DFT results

Sr2Pt3Sb4 [P-4m2]
functional: GGA-PBEsol
V/N: 25.3 Å3/atom

CoCu3 [Pm-3m], collinear uudd ordering
functional: r2SCAN meta-GGA
density of states within about 0.4 eV of the Fermi energy: 0.476 states/eV per atom
max. atomic spin moment m_s: 1.865 μB